Formula & Space group & Method & m$_h$* (harmonic average over directions) [m_0] \\
\hline
PbHgSe2 & P3m1 & DFT-LDA & 0.548 \\